First-principles data

| Formula | Space group | System | experimental value | Theory | Remark | EA [eV] |
|---|---|---|---|---|---|---|
| SrMg2As2(10-11) slab | P-3m1 | 10.1-Å-thick slab | - | LDA | - | 2.3 |
| CuC3NH4I | P-1 | nanosheet, 2 layers thick | - | LDA | - | 3.7 |
| ordered NaBr0.2I0.8(100) slab | I4/mmm | 9.0-Å-thick slab | - | HSE06 | - | 2.1 |
| CsK4H5 | C2/m | (100) surface, 11.7 Å film | - | HSE06 | - | 1.0 |
| CsAuSe3(001) slab | C2/c | 3.5-Å-thick slab | - | PBEsol | - | 3.2 |
| Ge2SeTe | Pmc21 | sheet, 2 layers | - | MS2 | doubtful | 3.6 |
| CuSe2Cl | P21/c | sheet, 1 layer | - | HISS+SOC | - | 4.6 |
| Ba2AgSbO6(100) slab | I4/m | 8.4-Å-thick slab | - | HSE06 | - | 5.0 |
| CaCuAs(11-20) slab | P-6m2 | 10.2-Å-thick slab | - | mBEEF | - | 3.7 |
| Rb2MnHgCl6(11-20) slab | R-3 | 10.9-Å-thick slab | - | HSE12s | not the ground state | 3.8 |
| In3Al2N3P2 | Cm | (010) surface, 3.6 Å film | - | HSE06 | - | 3.3 |
| TeSe2 | C2 | nanosheet, 1-layer | - | rVV10 | - | 4.0 |
| orthorhombic silver indium selenide(010) slab | - | 12.8-Å-thick slab | - | PBEsol | - | 4.7 |
| InGeBr3(10-10) slab | R-3 | 8.4-Å-thick slab | - | r2SCAN | - | 3.3 |
| Ba4SbTe2Br(100) slab | I4/mmm | 6.9-Å-thick slab | - | SCAN | - | 2.2 |
| Ca2AuO2Br | R-3m | (11-20) surface, 7.5 Å film | - | r2SCAN | - | 1.6 |
| AsP3 | Cm | nanosheet, 2 layers thick | - | r²SCAN+D3(BJ) | doubtful | 4.6 |
| Sr2Nb2O7 | C2/m | (110) surface, 11.2 Å film | - | HSE03 | - | 1.6 |
| rock-salt potassium bromide(001) slab | - | 9.8-Å-thick slab | KBr (Fm-3m): electron affinity 0.8 eV | PBEsol | - | 1.6 |
| Cs2SnCl6 | P-3m1 | (10-10) surface, 12.5 Å film | - | PBEsol | - | 3.6 |
| Cr2MnZnF8(100) slab | C2/m | 10.2-Å-thick slab | - | HISS | not the ground state | 2.5 |
| CsNa2Bi(0001) slab | P-3m1 | 11.4-Å-thick slab | - | r2SCAN | - | 1.1 |
| Ba2InO3F(100) slab | P4/nmm | 10.4-Å-thick slab | - | sX-LDA | - | 2.4 |
| ytterbium oxybromide (YbOBr) | P4/nmm | nanosheet, 2 layers thick | - | HSE06+D3(BJ) | 4f levels left out | 2.3 |